[transition-state theory on r2SCAN+rVV10] dehydrated surface of amorphous SiO2 bearing strained, exposed Si centers and 1.4 free OH groups per square nanometer, reaction MoO2Cl2 → MoO2Cl2* (in which the surface's O-Si bond parts) at a full inhibitor layer of butanethiol (bound by BuSH → C4H9S* + H*; 0.7 per nm²), 1.45 nm² cell, gas at 10 Pa (remark: not checked against measurements; an unconfirmed saddle; one patch of a glass that a learned potential made; the product can fall back, so it assumes a further step that takes 1 s; the slab has a lower form; with estimated vibrations): log10(r_net / s⁻¹) per site at 250 °C, competing reactions neglected = 1.1, log10(r_net / s⁻¹) per site at 400 °C, competing reactions neglected = -2.3, log10(r_net / s⁻¹) per site at 550 °C, competing reactions neglected = -4.4